Simulation summary

With r²SCAN+SOC, we obtain for free carriers (electrons) in KSb4F13 (I4/m, no. 87) a peak τ-scaled power factor σS²/τ at room temperature of 10 ×10¹⁰ W/(m K² s), a peak τ-scaled power factor σS²/τ at 600 K of 17 ×10¹⁰ W/(m K² s) and a peak τ-scaled power factor σS²/τ at 900 K of 21 ×10¹⁰ W/(m K² s).
Calculations on holes in Pt2TeSe3 (C2/m) with r²SCAN+SOC (remark: The undoped crystal's own electrons and holes change the coefficient by 10 μV/K or more up to 10²⁰ per cm³ at 300 K, up to 10²⁰ at 600 K and up to 10²¹ at 900 K, and the second set's often at heavier doping and lower temperature too. Those values, of which some even have their sign reversed, hang on the gap, and on giving electrons and holes the same relaxation time. r2SCAN usually makes a gap too narrow. HSE06 gives these bands a gap of 0.30 eV) yield a peak τ-scaled power factor σS²/τ at room temperature of 11 ×10¹⁰ W/(m K² s), a peak τ-scaled power factor σS²/τ at 600 K of 16 ×10¹⁰ W/(m K² s) and a peak τ-scaled power factor σS²/τ at 900 K of 15 ×10¹⁰ W/(m K² s).
With r²SCAN, we obtain for Ag2CdGeS4 (I-42m, no. 121) a NLO coefficient d_powder of 12.5 pm/V, a maximum SHG coefficient d for parallel pump and harmonic polarizations of 17.0 pm/V and a Miller coefficient of 0.074 pm/V.
With r²SCAN, we obtain for Ti3VC4 (titanium vanadium carbide) (Cmmm, no. 65) a ΔVZP/V_static of 0.78 % of volume, a V(300 K) of 9.89 Å^3/atom, a ρ(300 K) of 5.09 g/cm^3, a static bulk modulus B0 of 276 GPa, a bulk modulus (0 K) of 269 GPa and a bulk modulus (300 K) of 267 GPa.